crystal	case	theory	remark	Bader effective charge of Pd, positive for electron loss [e]	total spin magnetic moment [μ_B]
an extra Pd atom in hydrogenated amorphous silicon nitride (SiN:H) with 20% H	charge 0, mean over cells' lowest sites	r²SCAN	the glass is a bond-switching model; the guest binds to a flaw of the glass in some cells	-0.25	0.0